Q: What does LDA give for Mo3Rh4Ir (Cmm2)?
A: The density of states within about 0.2 eV of the Fermi level is 0.968 states/eV per atom.

Q: What does r2SCAN give for Sc4TiCd5 (P4/mmm)?
A: The density of states within about 0.2 eV of the Fermi level is 0.779 states/eV per atom, the spin polarisation near the Fermi level is 3.24 %, the shear modulus (Hill average) is 36.10 GPa, the Young's modulus (Hill average) is 93.55 GPa, the elastic constant C11 is 93.31 GPa and the elastic constant C12 is 70.45 GPa.

Q: What does LDA give for Nb3Cu (Pm-3n) (on the lattice of Nb3Au)?
A: The density of states within about 0.2 eV of the Fermi level is 1.433 states/eV per atom.

Q: What does BEEF-vdW give for La3Fe2Ge4 (C2/m)?
A: The density of states within about 0.2 eV of the Fermi level is 0.839 states/eV per atom, the spin polarisation near the Fermi level is -21.05 % and the largest spin moment on one atom is 0.629 μB.

Q: What does PBEsol give for Mg2Ni3As (R-3m)?
A: The density of states within about 0.2 eV of the Fermi level is 0.525 states/eV per atom.

Task: estimate the MS-B86bl result for Pd7PbP2 (I4/mmm) (remark: doubtful).
Answer: density of states within about 0.2 eV of the Fermi level 0.424 states/eV per atom

Task: estimate the vdW-DF-cx result for Y4CdAuZn2 (Pmm2) ((100)-plane biaxial strain: +2.25%, cell clamped out of plane).
Answer: density of states within about 0.2 eV of the Fermi level 0.918 states/eV per atom

Task: estimate the MS0 result for CuIn4 (Im-3m).
Answer: density of states within about 0.2 eV of the Fermi level 0.376 states/eV per atom